Calculated properties

Ti8CN4 in P-4m2, no. 115, Nb_Ti (site 4 of 4), 1 in 16 | r2SCAN | N(E) within ~0.4 eV of EF: 0.524 states/eV per atom
GaInSc4N2 in P-6m2, no. 187, v_In[0], 32-atom cell | BEEF-vdW | N(E) within ~0.4 eV of EF: 0.569 states/eV per atom
Ni4Y2GeAs3 in P-4m2, no. 115, v_Ni[0] (site 1 of 3), 30-atom cell | PBEsol | N(E) within ~0.4 eV of EF: 0.481 states/eV per atom
IrPd3Ni4Si8 in Cm, neutral C interstitial, 32-atom cell | AM05 | N(E) within ~0.4 eV of EF: 0.309 states/eV per atom
TiHf5N6 in P2/m, no. 10, C_N (site 4 of 4), 1 in 12 | BEEF-vdW | N(E) within ~0.4 eV of EF: 0.339 states/eV per atom
Ru6Al5P in C2/m, Zn substituting for Al (site 2 of 3), 1 in 10 | r2SCAN | N(E) within ~0.4 eV of EF: 0.608 states/eV per atom
orthorhombic Cu2GeSe3 in Imm2, Bi substituting for Se (next to 3 Cu and 1 Ge), 1 in 15 | vdW-DF2 | N(E) within ~0.4 eV of EF: 0.272 states/eV per atom
Ga2LaGe2 in P-3m1, no. 164 | PBEsol | N(E) within ~0.4 eV of EF: 0.346 states/eV per atom
Pb2RuNaO6 in P21/c, no. 14 | LDA | N(E) within ~0.4 eV of EF: 0.384 states/eV per atom | spin polarization near the Fermi level: 7.12 % | maximum site-projected spin moment: 0.723 Bohr magnetons
CaIrNi in C2/m | optB88-vdW | N(E) within ~0.4 eV of EF: 0.737 states/eV per atom
Co6ScGe6 in P6/mmm, no. 191 | LDA | N(E) within ~0.4 eV of EF: 0.721 states/eV per atom
Sc5In2Al in I4/mmm, neutral In vacancy, 32-atom cell | HSE06 | N(E) within ~0.4 eV of EF: 0.815 states/eV per atom
AgCu6 in I4/mmm, In substituting for Ag, 1 in 5 | r2SCAN+SOC | N(E) within ~0.4 eV of EF: 0.286 states/eV per atom
InZr2N in P63/mmc, no. 194, W_Zr, 1 in 16 | HISS | N(E) within ~0.4 eV of EF: 0.317 states/eV per atom
ReMoW2S8 in Imm2, no. 44, Mo_W[0], 24-atom cell | HSE06 | N(E) within ~0.4 eV of EF: 0.184 states/eV per atom
Zn3CoTi4 in P4/mmm, no. 123, Co_Zn[0] (next to 8 Ti and 6 Zn), 32-atom cell | PBEsol (remark: doubtful) | N(E) within ~0.4 eV of EF: 0.922 states/eV per atom | spin polarization near the Fermi level: 4.93 % | total spin magnetic moment of the cell: 1.103 Bohr magnetons | maximum site-projected spin moment: 0.984 Bohr magnetons
AlAu5Pd6 in Immm, no. 71 | LDA | N(E) within ~0.4 eV of EF: 0.447 states/eV per atom
Zn2CoLa6 in P-62m, no. 189 | OFR2 | N(E) within ~0.4 eV of EF: 1.253 states/eV per atom
WGeSi in Fmm2, no. 42, Ni_Si (site 2 of 3), 1 in 12 | r2SCAN | N(E) within ~0.4 eV of EF: 0.297 states/eV per atom
NiZr2Ge2 in C2/m, no. 12 | optPBE-vdW | N(E) within ~0.4 eV of EF: 0.535 states/eV per atom
Ti2NbB4 in Immm, neutral Nb vacancy, 35-atom cell | PBEsol | N(E) within ~0.4 eV of EF: 0.414 states/eV per atom
Cu8YMg3 in Cm, no. 8, Mn_Cu (site 1 of 4), 1 in 24 | r2SCAN | N(E) within ~0.4 eV of EF: 0.451 states/eV per atom | spin polarization near the Fermi level: -1.43 % | total spin magnetic moment of the cell: 4.104 Bohr magnetons | maximum site-projected spin moment: 3.860 Bohr magnetons
CoNi4Al3 in Cmmm | LDA | N(E) within ~0.4 eV of EF: 0.692 states/eV per atom
Ba2FeWO6 in Fm-3m, Al substituting for Fe, 1 in 4 | MS1 | N(E) within ~0.4 eV of EF: 0.094 states/eV per atom | spin polarization near the Fermi level: -77.27 % | total spin magnetic moment of the cell: 11 Bohr magnetons | maximum site-projected spin moment: 3.621 Bohr magnetons